DFT results

We ran r2SCAN+rVV10 on C$_3$H$_6$N$_8$Na$_2$O$_4$ (space group P$\bar{1}$) and found that its minimum oxygen–hydrogen bond distance d$_{min}$ is 0.97 angstrom, its minimum carbon–oxygen bond distance d$_{min}$ is 1.23 angstrom, its shortest N–N bond length is 1.31 angstrom, its minimum carbon–nitrogen bond distance d$_{min}$ is 1.34 angstrom and its minimum sodium–oxygen bond distance d$_{min}$ is 2.29 angstrom.

We ran DFT-r2SCAN on Ni$_3$Co$_3$S$_8$ (space group R$\bar{3}$m) and found that its minimum cobalt–sulfur bond distance d$_{min}$ is 2.16 angstrom and its minimum nickel–sulfur bond distance d$_{min}$ is 2.29 angstrom.

We ran r2SCAN+U on Np$_2$PuO$_6$ (space group Immm) and found that its minimum plutonium–oxygen bond distance d$_{min}$ is 2.34 angstrom and its minimum neptunium–oxygen bond distance d$_{min}$ is 2.35 angstrom.

When MgPd$_4$Bi (space group C2/m) is calculated with DFT-r2SCAN, the minimum magnesium–palladium bond distance d$_{min}$ is 2.77 angstrom, the shortest Pd–Pd bond length is 2.77 angstrom and the minimum palladium–bismuth bond distance d$_{min}$ is 2.86 angstrom.

When Cs2ZnGeTe4 (space group I-42m) is calculated with r2SCAN+rVV10, the minimum germanium–tellurium bond distance d$_{min}$ is 2.62 angstrom, the minimum zinc–tellurium bond distance d$_{min}$ is 2.70 angstrom and the shortest Cs–Cs bond length is 3.58 angstrom.

When Rh$_2$ZnSi (space group P4/mmm) is calculated with DFT-r2SCAN, the minimum rhodium–silicon bond distance d$_{min}$ is 2.47 angstrom and the minimum rhodium–zinc bond distance d$_{min}$ is 2.67 angstrom.

We ran DFT-r2SCAN on Sr$_4$Pd$_5$ZnP$_6$ (space group Immm) and found that its shortest P–P bond length is 2.26 angstrom, its minimum palladium–phosphorus bond distance d$_{min}$ is 2.39 angstrom, its minimum zinc–phosphorus bond distance d$_{min}$ is 2.60 angstrom and its minimum strontium–phosphorus bond distance d$_{min}$ is 3.15 angstrom.

When AgCrZrS$_4$ (space group P2/m) is calculated with DFT-r2SCAN, the minimum chromium–sulfur bond distance d$_{min}$ is 2.44 angstrom, the minimum zirconium–sulfur bond distance d$_{min}$ is 2.54 angstrom and the minimum silver–sulfur bond distance d$_{min}$ is 2.59 angstrom.

We ran DFT-r2SCAN on Sc4Ru3Rh (space group I4/mmm) and found that its minimum scandium–ruthenium bond distance d$_{min}$ is 2.76 angstrom and its minimum scandium–rhodium bond distance d$_{min}$ is 2.78 angstrom.

We ran DFT-r2SCAN on Zr$_6$FeIn$_2$ (space group P$\bar{6}$2m) and found that its minimum zirconium–iron bond distance d$_{min}$ is 2.61 angstrom and its minimum zirconium–indium bond distance d$_{min}$ is 3.05 angstrom.

When LaY$_2$Pd (space group Cmcm) is calculated with DFT-r2SCAN, the minimum yttrium–palladium bond distance d$_{min}$ is 2.90 angstrom and the minimum lanthanum–palladium bond distance d$_{min}$ is 3.05 angstrom.

We ran DFT-r2SCAN on Ba2PdAu4Ga3 (space group P-4m2) and found that its minimum gold–gallium bond distance d$_{min}$ is 2.62 angstrom, its minimum palladium–gold bond distance d$_{min}$ is 2.74 angstrom and its minimum barium–gold bond distance d$_{min}$ is 3.44 angstrom.

When Na$_3$PO$_2$S$_2$ (space group Pbca) is calculated with DFT-r2SCAN, the minimum phosphorus–oxygen bond distance d$_{min}$ is 1.53 angstrom, the minimum phosphorus–sulfur bond distance d$_{min}$ is 2.06 angstrom and the minimum sodium–oxygen bond distance d$_{min}$ is 2.24 angstrom.

When Ba2YAlO5 (space group P21/c) is calculated with DFT-r2SCAN, the minimum aluminum–oxygen bond distance d$_{min}$ is 1.76 angstrom, the minimum yttrium–oxygen bond distance d$_{min}$ is 2.18 angstrom and the minimum barium–oxygen bond distance d$_{min}$ is 2.66 angstrom.

When PdAu (space group Pm$\bar{3}$m) is calculated with DFT-r2SCAN, the minimum palladium–gold bond distance d$_{min}$ is 2.77 angstrom.

We ran r2SCAN+rVV10 on Ba2MgPt (space group P3m1) and found that its minimum magnesium–platinum bond distance d$_{min}$ is 2.69 angstrom and its minimum barium–platinum bond distance d$_{min}$ is 3.10 angstrom.